Formula  Space group  System  Functional  Remark  Enthalpy of formation [eV per atom]  measured
HfGe<sub>7</sub>N<sub>8</sub>O<sub>4</sub>  No. 44  -  AM05  doubtful: it includes the strain energy of another functional's geometry  -0.52  -
BaHfS<sub>4</sub>  No. 15  -  r2SCAN meta-GGA  -  -1.65  -
ZrPt<sub>2</sub>S<sub>2</sub>Se<sub>4</sub>  No. 156  -  rev-vdW-DF2  -  -0.77  -
YGeTeO<sub>6</sub>  No. 149  -  r2SCAN meta-GGA  -  -2.08  -
SnV2S5Te  P3m1  -  rMS-RPBEl  doubtful: it includes the strain energy of another functional's geometry  -0.39  -
GaBiSe  No. 166  -  SevenNet-0 (machine-learned potential)  doubtful: it includes the strain energy of another functional's geometry  -0.30  -
chalcopyrite silver aluminum selenide  -  -  HSE06 hybrid DFT  doubtful: it includes the strain energy of another functional's geometry  -0.77  -
NaPb<sub>2</sub>F<sub>5</sub>  No. 139  -  DFT-LDA  doubtful: it includes the strain energy of another functional's geometry  -2.45  -
BaYSi<sub>4</sub>  No. 191  -  WC  doubtful: it includes the strain energy of another functional's geometry  -0.50  -
Cd<sub>2</sub>AlIn<sub>3</sub>Se<sub>8</sub>  No. 166  -  MACE-MPA-0+D3(BJ) (machine-learned potential)  -  -0.61  -
VCrB2  P-1  -  DFT (PBEsol)  -  -0.74  -
Li<sub>2</sub>CaPbCl<sub>6</sub>  No. 146  -  r2SCAN meta-GGA  -  -2.04  -
bismuth ferrite (BiFeO<sub>3</sub>)  No. 167  -  r2SCAN meta-GGA  -  -1.38  -
Cs2TiWN4  I-4  -  MACE-MPA-0 (machine-learned potential)  -  -0.83  -
TaNbGaC  No. 6  -  DFT (PBEsol)  -  -0.60  -
Ag₄IrNiAl₆  P4mm, #99  -  HSE06 hybrid DFT  doubtful: it includes the strain energy of another functional's geometry  -0.31  -
Sc<sub>7</sub>V<sub>2</sub>Te<sub>2</sub>  No. 44  -  PET-OMat-S (machine-learned potential)  -  -0.28  -
ZnGaAlSe<sub>2</sub>TeS  No. 1  -  PET-OMAD-S+D3(BJ) (machine-learned potential)  -  -0.63  -
Heusler MnPd2Sb  Fm-3m  -  PET-OMat-S (machine-learned potential)  -  -0.33  -
post-perovskite magnesium metagermanate  -  -  TM  -  -2.18  MgGeO3 (phase not stated): formation enthalpy -1208.3 kJ/mol (298 K)
Hf<sub>5</sub>C<sub>4</sub>O  No. 71  -  HSE06 hybrid DFT  -  -1.42  -
tungsten ditelluride (WTe<sub>2</sub>)  No. 186  -  rev-vdW-DF2  -  0.13  WTe2 (Pmn21): formation enthalpy -38 kJ/mol (single crystal, 298.15 K, fluorine combustion calorimetry)
hafnium indium carbide MAX phase  -  -  DFT (PBEsol)  -  -0.79  -
Ag3AuTe2  I4132  -  r²SCAN+D3(BJ)  doubtful: it includes the strain energy of another functional's geometry  -0.08  -
CsCrP2S7  C2  -  r²SCAN+rVV10  doubtful: it includes the strain energy of another functional's geometry  -0.80  -
Mg3HfRh8  P3m1  -  MS-B86bl  doubtful: it includes the strain energy of another functional's geometry  -0.41  -
Si2Ge3C  Cm  -  AM05  doubtful: it includes the strain energy of another functional's geometry  0.23  -
CoCu<sub>4</sub>Al<sub>5</sub>  No. 12  -  SCAN+rVV10  doubtful: it includes the strain energy of another functional's geometry  -0.34  -
U<sub>2</sub>N<sub>2</sub>Se  No. 164  -  MACE-MPA-0 (machine-learned potential)  -  -1.52  -
Mg<sub>2</sub>SnZnO<sub>4</sub>  No. 10  -  TM  -  -1.85  -
KNaBi<sub>2</sub>Ti<sub>4</sub>O<sub>12</sub>  No. 38  -  mBEEF  doubtful: it includes the strain energy of another functional's geometry  -2.65  -
Mn5SeTe4  I-4m2  spins ferromagnetic  mBEEF  doubtful: it includes the strain energy of another functional's geometry  -0.54  -